DFT results

At the ωB97X-D3(BJ) level, the product complex of the gas-phase protolysis Nb((CH3)3CN)(N(CH3)2)3 + H2O2 → Nb((CH3)3CN)(N(CH3)2)2(OOH) + HN(CH3)2 (in the singlet electronic state) shows a Nb-N distance (bond that the reaction breaks) of 3.77 Å, a Nb-N Mayer bond order (bond that the reaction breaks) of 0.03, a H-O distance (bond that the reaction breaks) of 3.20 Å, a H-O Mayer bond order (bond that the reaction breaks) of 0.00, a Nb-O distance (bond that the reaction forms) of 1.98 Å and a Nb-O Mayer bond order (bond that the reaction forms) of 1.12.